{"formula": "cobalt(II) iodide", "sg": "I-42d", "xc": "r2SCAN+rVV10", "formation enthalpy [eV/atom]": -0.3, "expt.": "CoI2 (P-3m1): formation enthalpy = -0.306 eV/atom (298 K)"}
{"formula": "Nb2IrZn3", "sg": "P63/mmc", "xc": "r2SCAN meta-GGA", "average volume per atom [Å³ per atom]": 15}
{"formula": "F2 P2 Sn1", "sg": "Pm", "xc": "optB86b-vdW", "magnetic moment per atom [Bohr magnetons per atom]": 0.0}
{"formula": "Cl1 Li5 Te2", "sg": "P3m1", "xc": "HSEsol", "mass density [g/cc]": 3.04}